Task: estimate the PBEsol ΔSCF on r²SCAN geometries result for N on O's site next to a vacancy of O in cubic Y2O3 [Ia-3] (charge +1, atom: Y with 1 N at 2.17 Å and 4 O at 2.18 to 2.31 Å, 2.2 Å from the defect) (remark: such values missed their lab check, which had only other elements).
Answer: Y 3d BE shift referenced to the same crystallographic site in the pristine host -0.40 eV and Y 3d XPS chemical shift vs. the mean of all yttrium sites in the defect-free crystal -0.43 eV